Calculated properties

- α-quartz SiO2(0001) with 9.7 geminal silanols per nm², reaction O-H* + InMe3 → O-InMe2* + CH4 (first ligand exchange), 1.44 nm² cell: r2SCAN+rVV10 change in activation energy on including ZPE, with the adsorbed state as the initial state -0.08 eV, ZPE(TS) − ZPE(separated reactants) -0.05 eV, zero-point correction to E_ads before reaction 0.03 eV, zero-point correction to ΔE_rxn, from the separated reactants to the separated products 0.02 eV